Calculated properties

NbS₂TaTe₂ (No. 156) by r2SCAN+D3(BJ) (remark: doubtful: the average over energy may be far from the value at the Fermi level itself, and can even change the other way) -> electronic DOS in a window of about ±0.4 eV centered on the Fermi energy 0.704 states/eV per atom
Bi₂MnTe₄, two-dimensional (2D) nanosheet, 2L, parallel, top-layer Te over bottom-layer Bi by PBE+rVV10L+U -> electron affinity 4.11 eV
HfSeTe, sheet, two layers, turned 180°, Te over Hf by PBE+D3(BJ) (remark: doubtful) -> vacuum work function 4.85 eV
HfTiCO (R3m) by r2SCAN meta-GGA -> calculated band gap Eg 0.00 eV
AlFe₂ (No. 227) by DFT (PBEsol) -> volumetric mass density 6.456 g/cm^3, mean nearest-neighbour distance 2.461 Å, unit-cell parameter a 6.583 Å, avg. distance from Al to its 16 NNs 2.760 Å
CHfNZr (No. 12), periodic 1/1 multilayer by r2SCAN+rVV10 (remark: doubtful: it includes the strain energy of another functional's geometry) -> ΔHf -1.62 eV per atom
CaCdCl₄ (No. 12) by PBE+D3(BJ) -> me* 0.48 m_e
Bi₃N₄, two-dimensional (2D) nanosheet, bilayer, 0° twist, N over deeper-lying N by PBE+D3(BJ) -> electronic DOS in a window of about ±0.2 eV centered on the Fermi energy 0.507 states/eV per atom, bilayer binding energy 0.718 J/m^2